Calculated properties

At the r2SCAN with semicore states level, an O atom (bonded to 1 In and 2 Zn at 1.91 to 2.07 Å) in a-In–Ga–Zn–O with cation ratio In:Ga:Zn = 3:1:2 (quenched structure 5, no defects) (remark: such values missed their lab check; a learned potential made the glass) shows a ¹⁷O C_Q of 4.28 MHz.
According to LAK on r2SCAN geometries, an O atom (bonded to 2 In and 2 Zn at 1.95 to 2.21 Å) in reduced-density amorphous InGaZnO₄ (ρ = 5.24 g cm⁻³) (quenched structure 4, no defects) (remark: such values missed their lab check; a learned potential made the glass) has a ¹⁷O C_Q of -1.97 MHz.
According to HSE06 on r2SCAN geometries, an O atom (bonded to 2 Ga and 1 Zn; 3.69 Å from the defect) at interstitial H (charge -1; as H on metal; nearest metals Zn at 1.6 Å, Ga at 2.2 Å, Ga at 2.4 Å, Ga at 2.9 Å and Ga at 3.0 Å) in non-crystalline Ga-Zn oxide of metal composition Ga:Zn = 1:1 (remark: such values missed their lab check; a learned potential made the glass; usually not the lowest form at this charge) has a ¹⁷O C_Q of 5.27 MHz.
At the LAK on r2SCAN geometries level, an O atom (bonded to 3 In and 1 Zn; 3.12 Å from the defect) at an O vacancy (charge +2; the missing O was bonded to 1 In and 2 Ga; nearest metals Ga at 2.2 Å, In at 2.6 Å, Ga at 3.0 Å, Zn at 3.4 Å and In at 3.5 Å) in a-In–Ga–Zn–O with cation ratio In:Ga:Zn = 1:3:2 (remark: such values missed their lab check; a learned potential made the glass; includes a lasting rearrangement of the glass; the sign means little, as η is near 1) shows a ¹⁷O C_Q of 2.60 MHz.
At the HSE06 on r2SCAN geometries level, an O atom (neighbours Zn at 2.04 Å (which has 4 O), In at 2.06 Å (4 O), In at 2.13 Å (4 O); 1.87 Å from the defect) at an O vacancy (charge +2; the missing O was bonded to 4 In; nearest metals In at 2.1 Å, In at 2.2 Å, In at 2.4 Å, In at 2.8 Å and Zn at 3.0 Å) in non-crystalline In-Zn oxide of metal composition In:Zn = 1:2 (remark: such values missed their lab check; a learned potential made the glass; includes a lasting rearrangement of the glass) shows a ¹⁷O C_Q of 3.27 MHz and a quadrupole asymmetry parameter η of 0.65.
According to r2SCAN, an O atom (bonded to 3 In and 1 Ga at 1.95 to 2.31 Å) in a-In–Ga–Zn–O with cation ratio In:Ga:Zn = 4:1:1 (quenched structure 2, no defects) (remark: such values missed their lab check; a learned potential made the glass) has a ¹⁷O C_Q of -1.94 MHz and a quadrupole asymmetry parameter η of 0.80.
According to r2SCAN, an O atom (bonded to 2 Ga and 1 Zn; 2.71 Å from the defect) at an O vacancy (charge 0; the missing O was bonded to 3 Ga; nearest metals Ga at 1.6 Å, Ga at 1.6 Å, Ga at 2.4 Å, Ga at 3.2 Å and Zn at 3.4 Å) in a-In–Ga–Zn–O with cation ratio In:Ga:Zn = 1:2:1 (remark: such values missed their lab check; a learned potential made the glass) has a ¹⁷O C_Q of 5.55 MHz and a quadrupole asymmetry parameter η of 0.60.
According to r2SCAN with semicore states, an O atom (bonded to 2 Ga and 1 Zn at 1.86 to 1.97 Å) in amorphous In-Ga-Zn oxide (In:Ga:Zn = 2:2:1) (defect-free, quenched sample 6) (remark: such values missed their lab check; a learned potential made the glass) has a ¹⁷O C_Q of 5.20 MHz.
At the r2SCAN level, an O atom (bonded to 4 In; 3.93 Å from the defect) at an O vacancy holding one H (charge +1; as H on metal; the missing O was bonded to 3 In; nearest metals In at 2.0 Å, In at 2.1 Å, In at 2.2 Å, In at 3.2 Å and Ga at 3.6 Å) in amorphous In-Ga-Zn oxide (In:Ga:Zn = 3:1:1) (remark: such values missed their lab check; a learned potential made the glass) shows a ¹⁷O C_Q of 2.64 MHz and a quadrupole asymmetry parameter η of 0.24.
At the r2SCAN level, an O atom (bonded to 4 In; 3.34 Å from the defect) at an O vacancy holding one H (charge +1; as H on metal; the missing O was bonded to 2 In and 2 Zn; nearest metals Zn at 1.8 Å, Zn at 1.9 Å, In at 2.0 Å, In at 2.6 Å and In at 3.7 Å) in amorphous In-Ga-Zn oxide (In:Ga:Zn = 4:2:3) (remark: such values missed their lab check; a learned potential made the glass) shows a ¹⁷O C_Q of 2.54 MHz and a quadrupole asymmetry parameter η of 0.49.
According to LAK on r2SCAN geometries, an O atom (bonded to 1 Ga and 2 Zn at 1.85 to 1.97 Å) in a-In–Ga–Zn–O with cation ratio In:Ga:Zn = 1:1:4 (quenched structure 2, no defects) (remark: such values missed their lab check; a learned potential made the glass) has a ¹⁷O C_Q of 4.35 MHz.
At the r2SCAN level, an O atom (bonded to 3 Ga and 1 Zn; to 2 Ga and 1 Zn without the defect; 2.46 Å from the defect) at an O vacancy holding one H (charge -1; as H on metal; the missing O was bonded to 2 Ga and 1 Zn; nearest metals Ga at 1.4 Å, Zn at 1.5 Å, Ga at 2.1 Å, Zn at 3.1 Å and Ga at 3.3 Å) in non-crystalline Ga-Zn oxide of metal composition Ga:Zn = 2:1 (remark: such values missed their lab check; a learned potential made the glass; metals trap two of the electrons, and in HSE06 such forms are almost never as stable as charge +1) shows a ¹⁷O C_Q of 2.49 MHz and a quadrupole asymmetry parameter η of 0.65.
At the HSE06 on r2SCAN geometries level, an O atom (bonded to 1 Ga and 2 Zn; 2.80 Å from the defect) at an O vacancy holding two H (charge 0; as two H on metals; the missing O was bonded to 1 Ga and 3 Zn; nearest metals Ga at 1.9 Å, Zn at 2.0 Å, Zn at 2.0 Å, Zn at 2.3 Å and Ga at 3.4 Å) in a-In–Ga–Zn–O with cation ratio In:Ga:Zn = 1:3:6 (remark: such values missed their lab check; a learned potential made the glass; the sign means little, as η is near 1) shows a ¹⁷O C_Q of 4.37 MHz.
According to LAK on r2SCAN geometries, an O atom (bonded to 2 In and 1 Ga; 3.94 Å from the defect) at interstitial H (charge -1; as H on metal; nearest metals In at 1.8 Å, Ga at 2.1 Å, Ga at 3.1 Å, Ga at 3.4 Å and Ga at 3.7 Å) in non-crystalline In-Ga oxide of metal composition In:Ga = 1:2 (remark: such values missed their lab check; a learned potential made the glass; usually not the lowest form at this charge) has a ¹⁷O C_Q of 5.21 MHz.
According to HSE06 on r2SCAN geometries, an O atom (bonded to 2 In and 2 Zn; to 1 In and 2 Zn without the defect; 3.45 Å from the defect) at an O vacancy (charge +2; the missing O was bonded to 1 Ga and 2 Zn; nearest metals Zn at 2.4 Å, Ga at 2.5 Å, Zn at 2.7 Å, Zn at 3.0 Å and Zn at 3.4 Å) in a-In–Ga–Zn–O with cation ratio In:Ga:Zn = 5:1:3 (remark: such values missed their lab check; a learned potential made the glass; includes a lasting rearrangement of the glass) has a ¹⁷O C_Q of -2.70 MHz.
According to LAK on r2SCAN geometries, an O atom (bonded to 1 In, 1 Ga and 2 Zn; 3.98 Å from the defect) at interstitial H (charge -1; as H on metal; nearest metals In at 1.8 Å, In at 2.0 Å, In at 3.0 Å, Ga at 3.0 Å and Zn at 3.2 Å) in a-In–Ga–Zn–O with cation ratio In:Ga:Zn = 2:1:2 (remark: such values missed their lab check; a learned potential made the glass; usually not the lowest form at this charge) has a ¹⁷O C_Q of 3.26 MHz.
According to HSE06 on r2SCAN geometries, an O atom (bonded to 2 In and 2 Zn; 3.17 Å from the defect) at an O vacancy (charge 0; the missing O was bonded to 1 In, 1 Ga and 1 Zn; nearest metals Ga at 1.4 Å, In at 1.8 Å, Zn at 2.4 Å, Zn at 3.2 Å and Zn at 3.3 Å) in a-In–Ga–Zn–O with cation ratio In:Ga:Zn = 1:1:2 (remark: such values missed their lab check; a learned potential made the glass) has a ¹⁷O C_Q of 2.41 MHz.
At the r2SCAN with semicore states level, an O atom (bonded to 4 In at 2.07 to 2.33 Å) in amorphous In-Ga oxide (In:Ga = 3:1) (defect-free, quenched sample 1) (remark: such values missed their lab check; a learned potential made the glass) shows a ¹⁷O C_Q of 2.31 MHz.
According to r2SCAN, an O atom (bonded to 4 Zn; 3.26 Å from the defect) (the higher in coupling of 2 such) at an O vacancy holding one H (charge -1; as H on metal; the missing O was bonded to 1 In and 3 Zn; nearest metals Zn at 1.5 Å, Zn at 2.0 Å, Zn at 2.1 Å, In at 2.1 Å and In at 3.5 Å) in amorphous In-Zn oxide (In:Zn = 1:3) (remark: such values missed their lab check; a learned potential made the glass; it may ionize in a larger cell; metals trap two of the electrons, and in HSE06 such forms are almost never as stable as charge +1) has a ¹⁷O C_Q of 1.76 MHz and a quadrupole asymmetry parameter η of 0.40.
According to LAK on r2SCAN geometries, an O atom (bonded to 2 In and 2 Zn; 3.09 Å from the defect) at interstitial H (charge +1; as a hydroxyl; nearest metals In at 2.6 Å, In at 2.6 Å, Zn at 2.7 Å, Zn at 2.8 Å and Zn at 3.0 Å) in non-crystalline In-Zn oxide of metal composition In:Zn = 2:1 (remark: such values missed their lab check; a learned potential made the glass; includes a lasting rearrangement of the glass) has a ¹⁷O C_Q of 2.49 MHz.
At the r2SCAN level, an O atom (bonded to 1 In and 3 Zn; 2.88 Å from the defect) at an O vacancy (charge +2; the missing O was bonded to 2 In and 1 Zn; nearest metals Zn at 2.1 Å, In at 2.2 Å, In at 2.3 Å, In at 3.3 Å and Zn at 3.5 Å) in a-In–Ga–Zn–O with cation ratio In:Ga:Zn = 2:1:3 (remark: such values missed their lab check; a learned potential made the glass; the sign means little, as η is near 1) shows a ¹⁷O C_Q of 2.38 MHz and a quadrupole asymmetry parameter η of 0.94.
According to r2SCAN, an O atom (bonded to 4 Zn at 1.91 to 2.34 Å) in a-In–Ga–Zn–O with cation ratio In:Ga:Zn = 5:1:6 (quenched structure 1, no defects) (remark: such values missed their lab check; a learned potential made the glass) has a ¹⁷O C_Q of 4.56 MHz and a quadrupole asymmetry parameter η of 0.60.
At the HSE06 on r2SCAN geometries level, an O atom (bonded to 4 In at 2.08 to 2.50 Å) in amorphous In-Zn oxide (In:Zn = 5:1) (defect-free, quenched sample 1) (remark: such values missed their lab check; a learned potential made the glass) shows a ¹⁷O C_Q of 3.01 MHz.
According to r2SCAN, an O atom (bonded to 3 Ga; 3.50 Å from the defect) at an O vacancy holding one H (charge +1; as H on metal; the missing O was bonded to 4 Ga; nearest metals Ga at 1.8 Å, Ga at 2.1 Å, Ga at 2.2 Å, Ga at 2.3 Å and Ga at 3.4 Å) in non-crystalline Ga₂O₃ (remark: such values missed their lab check; a learned potential made the glass) has a ¹⁷O C_Q of 3.66 MHz and a quadrupole asymmetry parameter η of 0.50.
At the HSE06 on r2SCAN geometries level, an O atom (bonded to 1 Ga and 2 Zn at 1.82 to 2.00 Å) in a-In–Ga–Zn–O with cation ratio In:Ga:Zn = 2:1:1 (quenched structure 1, no defects) (remark: such values missed their lab check; a learned potential made the glass) shows a ¹⁷O C_Q of -4.91 MHz.
According to r2SCAN, an O atom (bonded to 1 Ga and 2 Zn; 1.70 Å from the defect) at interstitial H (charge +1; as a hydroxyl; nearest metals Ga at 2.4 Å, Zn at 2.5 Å, Zn at 2.5 Å, Zn at 2.6 Å and Zn at 2.8 Å) in non-crystalline Ga-Zn oxide of metal composition Ga:Zn = 1:2 (remark: such values missed their lab check; a learned potential made the glass; includes a lasting rearrangement of the glass) has a ¹⁷O C_Q of 3.76 MHz and a quadrupole asymmetry parameter η of 0.32.